Computed values

- the product complex of the gas-phase protolysis ScHBr2 + H2 → ScH2Br + HBr, singlet: ωB97X-D3(BJ) r(H–Br) for the bond made in the reaction 1.44 Å, Mayer bond order of the H–Br bond formed in the reaction 0.90
- the reactant complex of the gas-phase protolysis TiBr4 + CH3CH2OH → Ti(CH3CH2O)Br3 + HBr, singlet: ωB97X-D3(BJ) r(H–Br) for the bond made in the reaction 2.63 Å, Mayer bond order of the H–Br bond formed in the reaction 0.03